DFT results

r2SCAN molecular dynamics predicts that one impact of a neutral 35 eV Ar atom on (100) face of TiN with no adsorbed species (normally incident on a substrate at 0 K, aimed 0.1 Å off the center of the widest hollow among the outermost atoms, along a line 1.40 and 1.58 Å from two top-layer nitrogen atoms, depths from the outermost substrate atom, negative on the vacuum side) (remark: one trajectory, not a mean) has a depth coordinate of the projectile at time 29.8 fs of -0.48 Å, a depth coordinate of the projectile at time 52.6 fs of 0.16 Å, a depth coordinate of the projectile at time 117.1 fs of -0.69 Å, a depth coordinate of the projectile at time 147.1 fs of -2.01 Å, a depth coordinate of the projectile at time 170.1 fs of -3.29 Å and a depth coordinate of the projectile at time 192.6 fs of -4.58 Å.

r²SCAN predicts that Cu on the Ga sublattice at the As-terminated core of the Frank partial dislocation of vacancy character in GaAs (F-43m, cubic) (1/3⟨111⟩ partial dislocation, line along ⟨110⟩, fault in the (111) plane, core configuration of lowest energy found, periodic images of the defect 16.0 Å apart along the line) has a shortest interatomic distance to Cu at the core in charge state 0 of 2.36 Å, a Löwdin Q(Cu), core site, charge state 0 of 0.71 e, a distance of the lowest-energy site from the dislocation core centre, charge state 0 of 0.7 Å and an excess Voronoi volume of its most stable site in the clean dislocation core, for charge state 0 of 2.6 %.

r2SCAN+rVV10 gives the reaction Ge-Se + H2O → Ge-OH + H-Se of one molecule with one Ge-Se bond in amorphous GeSe (at one 2.4 Å bond picked for a low product, with the attacked Ge bonded to 4 Se, and the leaving Se to 2 Ge at an angle of 94° to the bond) (remark: this method missed its lab check on reaction energies; a learned potential made the glass) a G(products) − G(reactants) at 25 °C with each gas at 1 bar of 0.31 eV, a G(products) − G(reactants) at 400 °C with each gas at 1 bar of 0.89 eV and a G(products) − G(reactants) at 900 °C with each gas at 1 bar of 1.61 eV.

r2SCAN on HSE06 geometries gives Si on Hf's site next to a vacancy of O in HfSiO4 (I41/amd) (charge -1, spin 1/2, about C1 symmetry, nucleus: Hf with 7 O at 2.06 to 2.32 Å, 3.92 Å from the atom with the most spin) a spin-up minus spin-down electron count in the atom's Voronoi cell of 0.013 electrons.

r²SCAN predicts that an O vacancy with added H and Cl near the interface of SiO2 on Si0.75Ge0.25(001) strained to Si (Si0.75Ge0.25 side of interface 1, d = 0.3 Å) (remark: one site in one model; this method missed its lab check) has a Si-H bond length, charge state 0 of 1.506 Å, a harmonic Si-H stretch wavenumber, charge state 0 of 2036 cm⁻¹, a Si-H stretch wavenumber with anharmonic correction, charge 0 of 1957 cm⁻¹, a harmonic Si–deuterium stretch wavenumber, q = 0 of 1465 cm⁻¹ and an anharmonic Si–D stretching-mode wavenumber (q = 0) of 1423 cm⁻¹.

rev-vdW-DF2 gives an ordered monolayer of the carboxylic acid C13H23F3O2 (R-COOH → RCOO* + H*, R = 12,12,12-trifluorododecyl, H* on a surface anion) on bare rutile TiO2(110) (remark: not checked against measurements; sensitive to the slab's thickness; a small difference, which magnifies errors; at one density or more, not every molecule is bonded to the surface; at one density or more, protons moved, so the layer isn't quite the equation's product) a ΔE_rxn per additional molecule for a coverage change from 3.49 to 3.92 nm⁻² (exothermic if negative) of -1.2 eV.

HSE06 (partly with r2SCAN force constants) + T-matrix and Boltzmann transport predicts that Al-site Ti (Ti_Al) in AlN (uncharged, spin moment 1 μB per defect, 1e20 defects per cm³) (remark: the same calculation in r2SCAN missed its lab check; leaves out scattering by the defect's spin or reorientation) has a phonon thermal conductivity normal to the c-axis at 300 K of 162 W m⁻¹ K⁻¹.

r2SCAN on HSE06 geometries predicts that a Se–Ga defect pair (Se_Si–Ga_Si) in Si (charge 0, spin 1/2, about C3v symmetry, nucleus: Ga with 3 Si at 2.38 Å and 1 Se at 2.63 Å, part of the defect, 4.11 Å from the atom with the most spin) (remark: probably depends on the cell's size; the isotropic part lacks core polarization; in a test radical the isotropic part was over 25% off the all-electron value) has an isotropic hf interaction constant a of ⁶⁹Ga of 7.96 MHz and a ⁶⁹Ga anisotropic hyperfine parameter b (A∥ = a + 2b) of 5.71 MHz.

LAK on r2SCAN geometries predicts that an O atom (bonded to 1 In and 2 Ga; to 2 In and 2 Ga without the defect; 2.84 Å from the defect) at interstitial H (charge -1; as a hydroxyl; nearest metals Ga at 2.4 Å, Ga at 2.5 Å, In at 2.5 Å, Ga at 3.3 Å and Ga at 3.5 Å) in amorphous In-Ga-Zn-O (In:Ga:Zn = 1:4:1) (remark: such values missed their lab check; a learned potential made the glass; the structure isn't a minimum in HSE06; metals trap two of the electrons, and in HSE06 such forms are almost never as stable as charge +1; includes a lasting rearrangement of the glass) has a ¹⁷O quadrupolar coupling constant C_Q of 5.79 MHz.

r2SCAN+rVV10 predicts that the band of the C-H stretch of CH2 bonded to two C (the highest in wavenumber of 3 such; 2 modes per cell) at the reacting site after the step Ru(EtCp)2 → C14H17Ru* + H* (Ru(EtCp)2 dissociates at a C-H bond of an ethyl's CH3) on Ir(111) covered by a quarter monolayer of fcc-hollow O in a (2×2) structure (1.0 nm² supercell) (remark: such values missed their lab check in r2SCAN+rVV10; the product may have lower forms) has a ν̃_harm of the band's lowest-wavenumber component of 2999 cm⁻¹ and a max. harmonic freq. in the band of 3009 cm⁻¹.

r2SCAN + T-matrix and Boltzmann transport predicts that Sn-site Mn (Mn_Sn) in rutile SnO2 (P42/mnm, tetragonal) (charge state 0, 3 unpaired spins, isotropic average) (remark: this method missed its lab check; leaves out scattering by the defect's spin or reorientation) has a phononic thermal conductivity at 300 K with 1 × 10¹⁷ defects per cubic centimeter of 47.1 W m⁻¹ K⁻¹, a phonon heat conductivity for 1 × 10¹⁸ defects per cubic centimetre at 300 K of 47.1 W m⁻¹ K⁻¹, a lattice thermal conductivity κl (300 K, 1e19 defects/cm³) of 46.3 W m⁻¹ K⁻¹, a lattice thermal conductivity at 300 K for a defect concentration of 1 × 10²⁰ cm⁻³ of 40.8 W m⁻¹ K⁻¹ and a lattice thermal conductivity κL (300 K, 1e21 defects/cm³) of 24.8 W m⁻¹ K⁻¹.

HSE06 predicts that Y-site Ti (Ti_Y) in cubic Y2O3 (Ia-3, cubic) (ground-state configuration in each charge state) (remark: the supercell may bias an open shell's anisotropy; not checked against measurements) has a slope of the defect formation energy versus biaxial strain in the (001) plane (tensile positive) for charge state 0 of 100 meV/%, a strain sensitivity of the defect formation energy under [110] uniaxial tensile stress, signed minimum over orientations (q = 0) of 35 meV/% and a strain derivative of the defect formation energy for uniaxial stress along [110] (tensile strain positive), charge state 0, maximum over defect orientations of 45 meV/%.

HSE06 gives S-site N (N_S) in zinc blende ZnS (atoms exchanged with reservoirs of the pure elements) (remark: not converged with the cell's size; a lower state may be missing; not checked against measurements) a formation energy at the VBM for charge state 0 of 4.12 eV.

LAK on r2SCAN geometries predicts that a Zn atom (bonded to 4 O; 3.92 Å from the defect) at an O vacancy holding one H (charge -1; as H on metal; the missing O was bonded to 1 Ga and 3 Zn; nearest metals Ga at 1.6 Å, Zn at 1.8 Å, Zn at 2.1 Å, Zn at 2.7 Å and Ga at 3.2 Å) in amorphous Ga-Zn oxide (Ga:Zn = 1:5) (remark: such values missed their lab check; a learned potential made the glass; metals trap two of the electrons, and in HSE06 such forms are almost never as stable as charge +1; the sign means little, as η is near 1) has a QCC C_Q for Zn-67 of -22.3 MHz.

r²SCAN predicts that the P-4m2 phase of InAlP2 with tin substituted for 6.25% of its indium atoms (6.8×10²⁰ dopants per cm³) (ordered alloy at its undoped r2SCAN lattice constants, regularly spaced neutral dopants with local -42m symmetry) (remark: not checked against measurements) has an average bond length around Sn of 2.578 Å, a Sn off-center displacement of 0.00 Å, a total moment μ_tot per dopant of 0.62 μ_B and a mean radius R1 of the replaced atom's first coordination shell in the dopant-free host of 2.538 Å.

r2SCAN+rVV10 gives an S atom (in SH; bonded to H, and to Si of the surface; donating an H bond to N) of the adsorbed product of the step NH2* + H2S → SH* + NH3 on (10-10)-oriented β-Si3N4 with surface concentrations of 4.5 × 10¹⁴ NH2/cm² and 4.5 × 10¹⁴ NH/cm² (θ = 0.76 nm⁻²) (remark: the product may have lower forms) a sulfur–hydrogen bond length of 1.39 Å, a length of the S-Si bond to the substrate of 2.15 Å, a H···N distance as donor D in D–H···N of 1.74 Å and a perpendicular height above the outermost heavy atom of the adsorbate-free substrate of 0.4 Å.